Computed values

rev-vdW-DF2 gives the band of the rock of CH3 bonded to N (mixed with the antisymmetric deformation of CH3 bonded to N; Si-N stretch of N bonded to two C and Si; the highest in wavenumber of 4 such; one mode per cell) at the reacting site after the step O-H* + SiMe2(NMe2)2 → O-SiMe(NMe2)2* + CH4 on a-SiO<sub>2</sub> surface at a coverage of 4.1 OH/nm² (in-plane cell area of 1.5 nm²) (remark: such values missed their lab check in r2SCAN+rVV10; one small patch, and a learned potential made the glass; the product may have lower forms) a harmonic wavenumber of 1286 cm-1.